Compound & Symmetry & Method & Result \\
\hline
As2Se3 & C2/m & r2SCAN+rVV10 & percent change in lattice parameter a per 1% change in volume 0.54; Δb/b (%) per 1% ΔV/V 0.06; relative change in cell parameter c (%) for a relative volume change of 1% 0.38 \\
Ba2MgSi2O7 & P-421m & r2SCAN & percent change in lattice parameter a per 1% change in volume 0.32; relative change in cell parameter c (%) for a relative volume change of 1% 0.36 \\
Ba$_{3}$Al$_{2}$Sn$_{2}$ & Immm & r2SCAN & percent change in lattice parameter a per 1% change in volume 0.27; Δb/b (%) per 1% ΔV/V 0.38; relative change in cell parameter c (%) for a relative volume change of 1% 0.35 \\
SrIn3 & P63/mmc & r2SCAN & percent change in lattice parameter a per 1% change in volume 0.56; relative change in cell parameter c (%) for a relative volume change of 1% -0.12 \\
YCr$_{2}$Si$_{2}$ & I4/mmm & r2SCAN & percent change in lattice parameter a per 1% change in volume 0.37; relative change in cell parameter c (%) for a relative volume change of 1% 0.27 \\
Sc$_{3}$NiC$_{4}$ & Immm & r2SCAN & percent change in lattice parameter a per 1% change in volume 0.37; Δb/b (%) per 1% ΔV/V 0.29; relative change in cell parameter c (%) for a relative volume change of 1% 0.34 \\
InVO$_{4}$ & Cmcm & r2SCAN & percent change in lattice parameter a per 1% change in volume 0.06; Δb/b (%) per 1% ΔV/V 0.59; relative change in cell parameter c (%) for a relative volume change of 1% 0.35 \\
BaLu$_{2}$O$_{4}$ & Pnma & r2SCAN & percent change in lattice parameter a per 1% change in volume 0.39; Δb/b (%) per 1% ΔV/V 0.28; relative change in cell parameter c (%) for a relative volume change of 1% 0.33 \\